{"compound": "amorphous oxide of In and Ga in the atomic ratio 2:1", "system": "O atom (neighbours Ga at 1.88 Å (which has 5 O), In at 2.07 Å (5 O), In at 2.22 Å (6 O); 3.53 Å from the defect) at an O vacancy (charge +2; the missing O was bonded to 2 In and 1 Ga; nearest metals Ga at 2.6 Å, In at 2.6 Å, In at 2.8 Å, In at 3.2 Å and In at 3.4 Å)", "method": "r²SCAN", "remark": "not checked against measurements; a learned potential made the glass; includes a lasting rearrangement of the glass; without the cell's charged background, about 0.2 eV higher per unit of positive charge; with the core hole its sign may differ", "initial-state O 1s core-level shift (CLS) from the mean O binding energy in the defect-free film [eV]": -0.13, "defect-induced initial-state shift in the O 1s binding energy of the same atom [eV]": -0.43}
{"compound": "β-phase Si₃N₄(0001) with surface densities of 6.0 nm⁻² for fluorine and 6.0 nm⁻² for NH", "system": "ligand transfer F* + SiCl(CH3)3 → Cl* + SiF(CH3)3, which hands Cl to a top Si atom (originally bonded to 3 N and 1 F), 1.50 nm² cell", "method": "ωB97M-V//r²SCAN+rVV10", "remark": "not checked against measurements", "adsorption energy E_ads prior to reaction, with negative values for exothermic adsorption [eV]": -0.49, "energy change of reaction, separated reactants to products after desorption [eV]": 0.22, "reaction energy before product desorption, relative to the separated reactants [eV]": -0.39, "product desorption energy [eV]": 0.62}
{"compound": "SiH₃CH₃ adsorbed on silicon-terminated PtSi(011) (lattice axes b < a < c) with a precoverage of 5.1 F per nm²", "system": "1.58 nm² cell", "method": "rev-vdW-DF2", "remark": "it may split as it lands", "net Bader charge of the adsorbate [e]": 0.18, "work function change upon adsorption, ΔΦ [eV]": -0.55, "wavenumber of the stiffest harmonic adsorbate mode [1/cm]": 3059}
{"compound": "monoclinic HfO2", "space_group": "P21/c", "system": "N on O's site next to interstitial Cu, charge -1, spin 1/2, on the O site with 4 Hf at a mean 2.20 Å, about C1 symmetry, nucleus: Hf with 7 O at 2.03 to 2.29 Å, 4.3 Å from the atom with the most spin", "method": "r²SCAN on HSE06 geometries", "remark": "hardly checked against measurements for such a metal; this charge is never the stable one; the orbital term is left out, and may be large; the isotropic part lacks core polarization", "A_iso(¹⁷⁷Hf) [MHz]": 39.1, "dipolar ¹⁷⁷Hf hyperfine coupling constant T (A∥ = a_iso + 2T) [MHz]": 1.15}
{"compound": "amorphous phase of In-Ga-Zn-O with 1:3:6 cation stoichiometry", "system": "O atom (of a hydroxyl; neighbours Zn at 2.01 Å (which has 4 O), In at 2.24 Å (4 O); H at 0.980 Å; 0.98 Å from the defect) at interstitial H (charge -1; as a hydroxyl; nearest metals Zn at 2.5 Å, Zn at 2.6 Å, In at 2.7 Å, In at 2.8 Å and In at 3.1 Å)", "method": "r²SCAN", "remark": "not checked against measurements; a learned potential made the glass; metals trap two of the electrons, and in HSE06 such forms are almost never as stable as charge +1; without the cell's charged background, about 0.2 eV higher per unit of positive charge; with the core hole its sign may differ", "initial-state O 1s core-level shift (CLS) from the mean O binding energy in the defect-free film [eV]": -0.04, "defect-induced initial-state shift in the O 1s binding energy of the same atom [eV]": 0.49}
{"compound": "C", "space_group": "Fd-3m", "system": "Co on C's site at the 30° Shockley partial, Burgers vector 1/6⟨112⟩, line along ⟨110⟩, glide plane (111), core structure: glide set, with its core atoms paired along the line, one defect per 10.1 Å of line", "method": "r²SCAN", "d_NN(Co), bulk, q = 0 [Å]": 1.73, "Löwdin partial charge of Co in the bulk for the 0 charge state [e]": 0.88, "Hirshfeld magnetic moment of Co in the bulk in charge state 0 [μ_B]": 0.50, "relaxation volume Ω_rel in the bulk for charge state 0 [Å³]": 7.9}
{"compound": "fluorinated monoclinic ZrO2(-111), with 18.0 F per nm²", "system": "reaction Zr* + 4 F* + 4 NH3(g) → Zr vacancy + Zr(NH2)4(g) + 4 HF(g) at a top Zr atom (originally bonded to 6 F; already out on the surface, 6.4 Å from its lattice site), in a rebuilt form of the surface, 1.33 nm² cell", "method": "r²SCAN+rVV10", "remark": "this method missed its lab check on which materials etch; the surface has many rebuilt forms, and lower ones may exist; the surface is metastable, as it has a lower form", "net reaction energy per atom removed [eV]": 7.82}
{"compound": "alpha-Ga2O3", "space_group": "R-3c", "system": "B on Ga's site, charge +4, B relaxed off the site, no free-carrier scattering, 1e20 defects/cm³, averaged over directions", "method": "r²SCAN + T-matrix and Boltzmann transport", "remark": "this method missed its lab check on dopants that give free carriers; the defect's scattering is probably a little low; rough, as an atom is too loosely held to be harmonic", "lattice thermal conductivity κ_L at room temperature including only the force-constant perturbation of the defect [W/m·K]": 9.33}
{"compound": "gas-phase dissociative ionization e⁻ + RuH(iPr-amd)(CO)2 → Ru(iPr-amd)(CO)2⁺ + H + 2 e⁻", "system": "iPr-amd: N,N'-diisopropylacetamidinato", "method": "r²SCAN-D4//ωB97X-D3(BJ)", "remark": "not checked against measurements; a ground state's spin is unsure", "E_th (thermochemical, 0 K) [eV]": 9.76}
{"compound": "adsorbate-free Ta(110) surface", "system": "ordered monolayer of the amine C6H7N (R-NH2 → RNH2*, R = phenyl), 5.21 molecules per nm², 2 per cell", "method": "rev-vdW-DF2", "remark": "this kind of calculation missed its lab check; not every molecule is bonded to the surface", "molecular layer thickness, taken as the vertical distance from the uncoated surface's top atom to the layer's top atom, H not counted [Å]": 7.3}
{"compound": "zinc-blende GaAs", "space_group": "F4̄3m, #216", "system": "vacancy–zinc complex (V_Ga–Zn_Ga), net spin 1 μB at charge -1 and 0 μB at charge -2", "method": "HISS", "remark": "the same atoms are lower as another defect; the spin is unsure; the pair isn't bound at some charges; such values missed their lab check", "PL band width W(0 K) for electron capture by the -1 state [eV]": 0.17, "spectral width of the emission at T = 0 K (h⁺ capture, initial q = -2) [eV]": 0.11}
{"compound": "W", "space_group": "Im-3m", "system": "kink in the step along [-111] on the (211) surface, unreconstructed, from the vicinal (15 5 8) surface with kinks 8.2 Å apart and terraces 10.7 Å wide, for the W atom with 11 neighbours within 3.28 Å", "method": "PBEsol", "displacement Δz from the ideal bulk site along the outward normal of the vicinal surface [Å]": -0.04, "mean signed deviation of bond lengths from their bulk values [%]": -1.0, "occupied d-band center relative to the Fermi level [eV]": -2.51}
{"compound": "alpha-Al₂O₃", "space_group": "R3̄c, #167", "system": "chlorine–carbon complex (Cl_O–C_O), charge 0, spin 1/2, about C1 symmetry, nucleus: Al with 5 O at 1.86 to 2.08 Å and 1 C at 1.90 Å, 1.9 Å from the atom with the most spin", "method": "HSE06", "²⁷Al C_Q [MHz]": -15.3, "quadrupole asymmetry parameter": 0.27, "spin-up minus spin-down electron count in the atom's Voronoi cell [electrons]": 0.018, "local s-channel spin population (PAW-sphere projection) [electrons]": -0.002, "atomic p spin population ρ_p (PAW sphere) [electrons]": 0.002, "N_d↑ − N_d↓ in the atom's PAW sphere [electrons]": 0.006}
{"compound": "clean GaN(101̄0) surface", "system": "C atom (bonded to 2 H and C, and to Ga of the surface) of intact adsorbed C2H4, coverage 1.01 per nm²", "method": "r²SCAN ΔSCF on r²SCAN+rVV10 geometries", "remark": "its lab check passed, but had no case like this", "BE(C 1s) relative to E_vac of the surface prior to adsorption (single-line experimental calibration) [eV]": 288.47}
{"compound": "individual Cu adatom on Pt(111) in the presence of 0.25 ML of coadsorbed N", "method": "r²SCAN+rVV10", "remark": "not checked against measurements; the program warned about an electronic state; the added element's arrangement is assumed", "E_a for hopping along the fast-diffusion direction [eV]": 0.322}
{"compound": "bilayer of a-HfO₂ on top of a-In₃GaZn₂O₈", "system": "O atom (bonded to 2 Hf at 2.00 to 2.06 Å and 1 Zn at 2.01 Å; 1.0 Å from the defect's centre; 0.9 Å into the amorphous HfO2 from the interface) at an O vacancy (charge +2; 0.1 Å into the amorphous HfO2 from the interface) in a stack", "method": "HSE06 ΔSCF", "remark": "atoms' shifts narrowly missed their lab check; one small model of the interface; includes a wider rearrangement of the stack; atoms move off their sites", "ΔE_B(O 1s) relative to the same atom in the defect-free system [eV]": 0.88}
{"compound": "amorphous In-Ga-Zn oxide (In:Ga:Zn = 3:1:1)", "system": "In atom (bonded to 6 O; 3.74 Å from the defect) at an O vacancy (charge +2; the missing O was bonded to 2 In and 2 Zn; nearest metals Zn at 2.2 Å, In at 2.5 Å, Zn at 2.6 Å, In at 2.7 Å and Zn at 3.6 Å)", "method": "HSE06 on r²SCAN geometries", "remark": "such values missed their lab check, which had only other elements; a learned potential made the glass; the sign means little, as η is near 1", "¹¹⁵In NQCC (C_Q) [MHz]": 180}
{"compound": "wurtzite BeO", "space_group": "P6₃mc, #186", "system": "vacancy–lithium complex (V_Be–Li_Be), in its lowest form at each charge", "method": "HSE06", "remark": "not checked against measurements", "algebraically smallest eigenvalue of P_ij, the elastic dipole tensor, in the 0 charge state (positive if the crystal expands) [eV]": 8.9, "middle principal value of the elastic dipole tensor P_ij at q = 0 (positive = expands the crystal) [eV]": 9.9, "elastic dipole tensor, max. principal value (q = 0, > 0 for expansion) [eV]": 11.4}
{"compound": "bare Ru(0001) slab", "system": "N atom (bonded to 2 C and W, and to Ru of the surface) of intact adsorbed W(NtBu)2(NMe2)2, coverage 0.63 per nm²", "method": "PBEsol ΔSCF on r²SCAN+rVV10 geometries", "remark": "not checked against measurements; partly dissociated, with a bond stretched by over 18%; at best metastable, as a reacted form is lower", "core-level N 1s binding-energy shift (relative to N bonded to 2 C and W in gaseous W(NtBu)2(NMe2)2, after adding the adsorbate-free surface's work function) [eV]": -0.08}
{"compound": "α-cristobalite SiO₂(101) surface with 4.9 single silanol groups per nm²", "system": "band of the Si-O stretch of OH bonded to Al and Si (one mode per cell) at the reacting site before the step Al-O-H* + HfCl4 → Al-O-HfCl3* + HCl (earlier: AlMe3 monomer binds at O-H and loses Me as CH4, then H2O replaces the grafted group's Me with OH, releasing CH4 (twice)), 1.6 nm² cell", "method": "PBEsol", "remark": "not checked against measurements; less sure, as it couples to atoms that were held; rough, from few k-points", "infrared intensity per cell, sum of the two in-plane polarizations [km/mol]": 480}
{"compound": "zinc-blende InAs", "space_group": "F-43m", "system": "H on As's site, neutral, H relaxed off the site, like an interstitial beside a vacancy", "method": "r²SCAN + T-matrix and Boltzmann transport", "remark": "this method missed its lab check; the host's gap nearly or wholly closes in this functional", "lattice thermal conductivity κ_L (300 K, 1e17 defects/cm³) [W/m·K]": 24.1, "phononic thermal conductivity at room temperature with 1 × 10¹⁸ defects per cubic centimeter [W/m·K]": 23.4, "phonon contribution to the thermal conductivity at room temperature with 1 × 10¹⁹ defects per cm³ [W/m·K]": 18.9, "κ_latt(300 K) at a defect concentration of 1×10²⁰ cm⁻³ [W/m·K]": 9.81, "lattice thermal conductivity κ_L (300 K, 1e21 defects/cm³) [W/m·K]": 3.96}
{"compound": "gas-phase dissociative ionization e⁻ + InMe(Me-amd) → In(Me-amd) + CH3⁺ + 2 e⁻", "system": "Me-amd: N,N'-dimethylacetamidinato", "method": "CCSD(T)//ωB97X-D3(BJ)", "remark": "not checked against measurements", "E_th (thermochemical, 0 K) [eV]": 10.68}
{"compound": "bare Nb(110)", "system": "ordered monolayer of the thiol C10H5F17S (R-SH → RS* + ½ H2, R = 1H,1H,2H,2H-perfluorodecyl), 3.72 molecules per nm², 2 per cell", "method": "rev-vdW-DF2", "number of gauche defects in the tails [per cell]": 0, "average number of bonds formed with the substrate [per molecule]": 4, "avg. bond length, adsorbate S to substrate Nb [Å]": 2.60}
{"compound": "the reaction Al(CH3)3* → Al(CH3)2* + CH3* on Al/Rh-terminated RhAl(110) precovered with 3.0 PF3 per nm²", "system": "1.01 nm² cell", "method": "harmonic transition-state theory on rev-vdW-DF2", "remark": "this method missed its lab check on clean surfaces' barriers; a bond is so stretched that an adsorbate may be little more than its pieces; an adsorbed state may be short-lived", "log10 of the rate constant of the forward reaction in s⁻¹ at 200 °C": 12.3, "log10 of the rate constant of the forward reaction in s⁻¹ at 300 °C": 12.4, "log10 of the rate constant of the forward reaction in s⁻¹ at 400 °C": 12.5}
{"compound": "distorted form of the adsorbate-free c-TaN(100) surface", "system": "F atom (bonded to Ta of the surface) of reacted CF3 (split into CF2 (on Ta) and F (on Ta)), coverage 0.65 per nm²", "method": "r²SCAN ΔSCF on r²SCAN+rVV10 geometries", "remark": "its lab check passed, but had no case like this; the thin slab distorts; the surface is metastable, as it has a lower form; the slab is probably too thin, so it may be 0.4 eV off; other products may be lower", "E_B(F 1s) (E_F = 0, calibrated to one experimental line) [eV]": 684.26}
{"compound": "NbC", "space_group": "Fm3̄m, #225", "system": "F bound to the Nb vacancy, F next to 5 Nb and 7 C, host C displaced off the lattice sites, including the vacancy's formation, F taken from F2 gas, removed Nb referred to the pure element", "method": "r²SCAN+rVV10 on rescaled r²SCAN geometries", "remark": "not checked against measurements; the defect's cell may have distorted, which slightly raises its energy", "heat of solution without zero-point correction [eV]": 2.36, "dissolution energy with r2SCAN zero-point correction [eV]": 2.38}
{"compound": "unsaturated bond on a Ga atom bonded to three N atoms, close to the interface of Al₂SiO₅ on GaN(0001)", "system": "0.9 Å into the GaN from interface 1, the Ga face, (0001), of GaN against Al2SiO5, total charge 0, reaction: among the atoms of Ga• + H2, a step that breaks H-H and forms Ga-H", "method": "LC-ωPBE", "remark": "one path at one site in one model; the end was held apart, and is no minimum; not checked against measurements", "FS energy referenced to the separated reactants, neutral dangling bond and gas-phase H₂ [eV]": 1.44}
{"compound": "bare Co(0001)", "system": "reaction TaCl5 → TaCl4* + Cl* (dissociative adsorption), 0.84 nm² cell", "method": "r²SCAN+rVV10", "remark": "this method missed its lab check on barriers", "ΔE‡ (from the adsorbed state) [eV]": 0.03, "apparent barrier referenced to separated reactants [eV]": -3.00, "backward reaction barrier [eV]": 0.33}
{"compound": "amorphous phase of In-Ga-Zn-O with 5:1:6 cation stoichiometry", "system": "In atom (bonded to 6 O; to 5 O without the defect; 3.78 Å from the defect) at an O vacancy with one H 2.5 Å away (charge -1; as H on metal; the missing O was bonded to 3 In; the metals nearest to the vacant site are In at 1.9 Å, In at 2.2 Å, In at 2.4 Å, In at 2.5 Å and Ga at 3.6 Å)", "method": "HSE06 on r²SCAN geometries", "remark": "such values missed their lab check, which had only other elements; a learned potential made the glass; it may ionize in a larger cell; metals trap two of the electrons, and in HSE06 such forms are almost never as stable as charge +1; includes a lasting rearrangement of the glass", "¹¹⁵In NQCC (C_Q) [MHz]": -134}
{"compound": "scission of surface-bound Mo(CH₂CHCH₂)₄ into surface-bound Mo(CH₂CHCH₂)₃ and CH₂CHCH₂ on Mo(110) predosed with H to 11.4 atoms/nm²", "system": "1.75 nm² cell", "method": "rev-vdW-DF2", "remark": "this method missed its lab check on clean surfaces' barriers", "reaction barrier measured from the adsorbed reactant [eV]": 1.13, "change in transition-state energy from the clean surface, with both energies relative to the gas [eV]": 1.34}
{"compound": "wet-etch reaction in which liquid water breaks the Si-Si bond of silicon modeled as a Si(SiH₃)F₂-SiH₃ cluster", "system": "no further explicit waters, etchant at 1 mol/L, direct path with no adduct", "method": "r²SCAN-D4/SMD//B3LYP-D4", "remark": "this method missed its lab check; the change with temperature is unreliable", "log10 of the pseudo-first-order Eyring rate constant per bond in s⁻¹ at 80 °C in pure water": -7.4, "log10 of the pseudo-first-order Eyring rate constant per bond in s⁻¹ at 160 °C in pure water": -4.5}
{"compound": "wurtzite GaN alloyed with Zn and Si at 8.33% and 8.33% of the cation sites, respectively", "system": "(0001) film at -2% biaxial strain, one quasi-random Ga40Zn4Si4N48 cell, uniform polarization reversal through the layered hexagonal structure", "method": "r²SCAN+rVV10", "cell volume per cation at the saddle point [Å³]": 22.04, "c/a ratio at the saddle point": 1.710, "computed E_g (at the transition state) [eV]": 2.11}